Formula & Case & Theory & Remark & ¹⁷⁷Hf Fermi contact hyperfine interaction [MHz] & Dipolar ¹⁷⁷Hf hyperfine coupling constant T (A∥ = a_iso + 2T) [MHz] \\
\hline
monoclinic hafnium(IV) oxide & Zr(Hf)-C(O), charge +3, spin 1/2, on the O site with 3 Hf at a mean 2.08 Å, about C1 symmetry, nucleus: Hf with 6 O at 2.03 to 2.28 Å and 1 C at 2.45 Å, 2.45 Å from the atom with the most spin & DD-PBE0 on HSE06 geometries & the isotropic part lacks core polarization & 60.4 & 6.87 \\